Y₂NiGa [P4/mmm]
functional: r2SCAN
4d-projected local density of states at the Fermi level per eV per yttrium atom: 0.45
3d-projected local density of states at the Fermi level per eV per nickel atom: 0.43
4s-projected local density of states at the Fermi level per eV per gallium atom: 0.029
4p-projected local density of states at the Fermi level per eV per gallium atom: 0.41

Zr₃Ni₂RhZn₃ [P6̄2m]
functional: r2SCAN
4d-projected local density of states at the Fermi level per eV per zirconium atom: 1.01
3d-projected local density of states at the Fermi level per eV per nickel atom: 0.37
4d-projected local density of states at the Fermi level per eV per rhodium atom: 0.43
3d-projected local density of states at the Fermi level per eV per zinc atom: 0.013

SrCu2Ga [P63/mmc]
functional: r2SCAN
4d-projected local density of states at the Fermi level per eV per strontium atom: 0.44
3d-projected local density of states at the Fermi level per eV per copper atom: 0.11
4s-projected local density of states at the Fermi level per eV per gallium atom: 0.037
4p-projected local density of states at the Fermi level per eV per gallium atom: 0.62

Bi₃SbAs₄ [Pm3̄m]
functional: r2SCAN+rVV10
6s-projected local density of states at the Fermi level per eV per bismuth atom: 0.017
6p-projected local density of states at the Fermi level per eV per bismuth atom: 0.067
5s-projected local density of states at the Fermi level per eV per antimony atom: 0.024
5p-projected local density of states at the Fermi level per eV per antimony atom: 0.22
4s-projected local density of states at the Fermi level per eV per arsenic atom: 0.010
4p-projected local density of states at the Fermi level per eV per arsenic atom: 0.096

Ca₃NiPt₈ [R3̄m]
functional: r2SCAN
3d-projected local density of states at the Fermi level per eV per calcium atom: 0.098
3d-projected local density of states at the Fermi level per eV per nickel atom: 0.81
5d-projected local density of states at the Fermi level per eV per platinum atom: 0.56

Ba3Ag9Au2 [Immm]
functional: r2SCAN
5d-projected local density of states at the Fermi level per eV per barium atom: 0.53
4d-projected local density of states at the Fermi level per eV per silver atom: 0.030
5d-projected local density of states at the Fermi level per eV per gold atom: 0.053

Hf₃V₂Al₆ [Pmmn]
functional: r2SCAN
5d-projected local density of states at the Fermi level per eV per hafnium atom: 0.72
3d-projected local density of states at the Fermi level per eV per vanadium atom: 0.83
3p-projected local density of states at the Fermi level per eV per aluminum atom: 0.17

Hf2CuAuGa2 [P3m1]
functional: r2SCAN
5d-projected local density of states at the Fermi level per eV per hafnium atom: 0.49
3d-projected local density of states at the Fermi level per eV per copper atom: 0.087
5d-projected local density of states at the Fermi level per eV per gold atom: 0.076
4s-projected local density of states at the Fermi level per eV per gallium atom: 0.006
4p-projected local density of states at the Fermi level per eV per gallium atom: 0.098

CoRh₄Ga₅ [P4/mmm]
functional: r2SCAN
3d-projected local density of states at the Fermi level per eV per cobalt atom: 0.48
4d-projected local density of states at the Fermi level per eV per rhodium atom: 0.31
4s-projected local density of states at the Fermi level per eV per gallium atom: 0.042
4p-projected local density of states at the Fermi level per eV per gallium atom: 0.12

Sc2SnN [R-3m]
functional: r2SCAN
3d-projected local density of states at the Fermi level per eV per scandium atom: 0.43
5s-projected local density of states at the Fermi level per eV per tin atom: 0.017
5p-projected local density of states at the Fermi level per eV per tin atom: 0.13
2p-projected local density of states at the Fermi level per eV per nitrogen atom: 0.024

K3Cu8Se6 [C2/m]
functional: r2SCAN
3d-projected local density of states at the Fermi level per eV per copper atom: 0.29
4p-projected local density of states at the Fermi level per eV per selenium atom: 0.50

Zr₃Ti₂Ga₃ [P6₃/mcm]
functional: r2SCAN
4d-projected local density of states at the Fermi level per eV per zirconium atom: 0.78
3d-projected local density of states at the Fermi level per eV per titanium atom: 0.90
4s-projected local density of states at the Fermi level per eV per gallium atom: 0.005
4p-projected local density of states at the Fermi level per eV per gallium atom: 0.20

Sr2PtZn4Ga3 [P-4m2]
functional: r2SCAN
4d-projected local density of states at the Fermi level per eV per strontium atom: 0.42
5d-projected local density of states at the Fermi level per eV per platinum atom: 0.29
3d-projected local density of states at the Fermi level per eV per zinc atom: 0.013
4s-projected local density of states at the Fermi level per eV per gallium atom: 0.043
4p-projected local density of states at the Fermi level per eV per gallium atom: 0.55

TiRuPtGa [I4̄m2]
functional: r2SCAN
3d-projected local density of states at the Fermi level per eV per titanium atom: 0.37
4d-projected local density of states at the Fermi level per eV per ruthenium atom: 0.29
5d-projected local density of states at the Fermi level per eV per platinum atom: 0.13
4s-projected local density of states at the Fermi level per eV per gallium atom: 0.017
4p-projected local density of states at the Fermi level per eV per gallium atom: 0.14

Sc₂Rh₅InGe₂ [P4/mbm]
functional: r2SCAN
3d-projected local density of states at the Fermi level per eV per scandium atom: 0.36
4d-projected local density of states at the Fermi level per eV per rhodium atom: 0.24
5s-projected local density of states at the Fermi level per eV per indium atom: 0.035
5p-projected local density of states at the Fermi level per eV per indium atom: 0.12
4s-projected local density of states at the Fermi level per eV per germanium atom: 0.065
4p-projected local density of states at the Fermi level per eV per germanium atom: 0.14

Rb₂TlCu₂Cl₆ [P1̄]
functional: r2SCAN+U+rVV10
6s-projected local density of states at the Fermi level per eV per thallium atom: 0.56
6p-projected local density of states at the Fermi level per eV per thallium atom: 0.007
3d-projected local density of states at the Fermi level per eV per copper atom: 0.35
3p-projected local density of states at the Fermi level per eV per chlorine atom: 0.19

Sc₆RhCu₅ [Cmmm]
functional: r2SCAN
3d-projected local density of states at the Fermi level per eV per scandium atom: 0.76
4d-projected local density of states at the Fermi level per eV per rhodium atom: 0.22
3d-projected local density of states at the Fermi level per eV per copper atom: 0.12

YAuAl₄Ge₂ [R3̄m]
functional: r2SCAN
4d-projected local density of states at the Fermi level per eV per yttrium atom: 0.47
5d-projected local density of states at the Fermi level per eV per gold atom: 0.022
3p-projected local density of states at the Fermi level per eV per aluminum atom: 0.11
4s-projected local density of states at the Fermi level per eV per germanium atom: 0.013
4p-projected local density of states at the Fermi level per eV per germanium atom: 0.12

Sc₅Mg₄Pd₂ [Pbam]
functional: r2SCAN
3d-projected local density of states at the Fermi level per eV per scandium atom: 1.34
4d-projected local density of states at the Fermi level per eV per palladium atom: 0.088

CsCl-type YbPd
functional: r2SCAN
5d-projected local density of states at the Fermi level per eV per ytterbium atom: 0.31
4f-projected local density of states at the Fermi level per eV per ytterbium atom: 3.87
4d-projected local density of states at the Fermi level per eV per palladium atom: 0.14

SmB₂C₂ [P4/mbm]
functional: r2SCAN
5d-projected local density of states at the Fermi level per eV per samarium atom: 0.53
2p-projected local density of states at the Fermi level per eV per boron atom: 0.10
2p-projected local density of states at the Fermi level per eV per carbon atom: 0.065

La₃AgMn₄O₁₂ [P2]
functional: r2SCAN+U
4d-projected local density of states at the Fermi level per eV per silver atom: 0.022
5d-projected local density of states at the Fermi level per eV per lanthanum atom: 0.006
4f-projected local density of states at the Fermi level per eV per lanthanum atom: 0.002
3d-projected local density of states at the Fermi level per eV per manganese atom: 0.32
2p-projected local density of states at the Fermi level per eV per oxygen atom: 0.071

ScAu₂In [P4/mmm]
functional: r2SCAN
3d-projected local density of states at the Fermi level per eV per scandium atom: 0.58
5d-projected local density of states at the Fermi level per eV per gold atom: 0.061
5s-projected local density of states at the Fermi level per eV per indium atom: 0.14
5p-projected local density of states at the Fermi level per eV per indium atom: 0.33

La₂Ag₆Ga₃ [P6̄2m]
functional: r2SCAN
5d-projected local density of states at the Fermi level per eV per lanthanum atom: 0.78
4f-projected local density of states at the Fermi level per eV per lanthanum atom: 0.082
4d-projected local density of states at the Fermi level per eV per silver atom: 0.054
4s-projected local density of states at the Fermi level per eV per gallium atom: 0.029
4p-projected local density of states at the Fermi level per eV per gallium atom: 0.54

Sc₂Co₃Si₅ [C2/c]
functional: r2SCAN
3d-projected local density of states at the Fermi level per eV per scandium atom: 0.37
3d-projected local density of states at the Fermi level per eV per cobalt atom: 0.42
3p-projected local density of states at the Fermi level per eV per silicon atom: 0.12

La₄NiAl [P2₁/m]
functional: r2SCAN
5d-projected local density of states at the Fermi level per eV per lanthanum atom: 0.95
4f-projected local density of states at the Fermi level per eV per lanthanum atom: 0.10
3d-projected local density of states at the Fermi level per eV per nickel atom: 0.31
3p-projected local density of states at the Fermi level per eV per aluminum atom: 0.51

La4InGa2 [R-3m]
functional: r2SCAN
5d-projected local density of states at the Fermi level per eV per lanthanum atom: 1.16
4f-projected local density of states at the Fermi level per eV per lanthanum atom: 0.11
5s-projected local density of states at the Fermi level per eV per indium atom: 0.025
5p-projected local density of states at the Fermi level per eV per indium atom: 0.49
4s-projected local density of states at the Fermi level per eV per gallium atom: 0.033
4p-projected local density of states at the Fermi level per eV per gallium atom: 0.63

LaRhSbO [P4/nmm]
functional: r2SCAN
5d-projected local density of states at the Fermi level per eV per lanthanum atom: 0.20
4f-projected local density of states at the Fermi level per eV per lanthanum atom: 0.079
4d-projected local density of states at the Fermi level per eV per rhodium atom: 1.08
5s-projected local density of states at the Fermi level per eV per antimony atom: 0.004
5p-projected local density of states at the Fermi level per eV per antimony atom: 0.54
2p-projected local density of states at the Fermi level per eV per oxygen atom: 0.043

La₂IrAgAl [P2₁/m]
functional: r2SCAN
5d-projected local density of states at the Fermi level per eV per lanthanum atom: 0.90
4f-projected local density of states at the Fermi level per eV per lanthanum atom: 0.094
5d-projected local density of states at the Fermi level per eV per iridium atom: 0.28
4d-projected local density of states at the Fermi level per eV per silver atom: 0.050
3p-projected local density of states at the Fermi level per eV per aluminum atom: 0.72

ErRh₂Si₂ [I4/mmm]
functional: r2SCAN
5d-projected local density of states at the Fermi level per eV per erbium atom: 0.65
4d-projected local density of states at the Fermi level per eV per rhodium atom: 0.39
3p-projected local density of states at the Fermi level per eV per silicon atom: 0.24

Mg₂Cu₂Zn [C2/c]
functional: r2SCAN
3d-projected local density of states at the Fermi level per eV per copper atom: 0.054
3d-projected local density of states at the Fermi level per eV per zinc atom: 0.006

La₂Ag₂Sn [Immm]
functional: r2SCAN
5d-projected local density of states at the Fermi level per eV per lanthanum atom: 1.39
4f-projected local density of states at the Fermi level per eV per lanthanum atom: 0.11
4d-projected local density of states at the Fermi level per eV per silver atom: 0.043
5s-projected local density of states at the Fermi level per eV per tin atom: 0.039
5p-projected local density of states at the Fermi level per eV per tin atom: 0.29